Simulation summary

Formula & System & Theory & Remark & log10 θ$_{mol}$,eq (fractional, non-reactive) at 250 °C \\
\hline
F-terminated amorphous HfO$_{2}$ (6.7 F nm⁻²) & tricarbonyl(trimethylenemethane)ruthenium adsorbed on a full inhibitor layer of aniline (bound by aniline → aniline*; 3.3 per nm²), 1.19 nm² surface unit cell, gas-phase pressure of 10 Pa & transition-state theory on optB88-vdW//r2SCAN+rVV10 & not checked against measurements; one patch of a glass that a learned potential made; the slab has a lower form; with estimated vibrations & -7.0 \\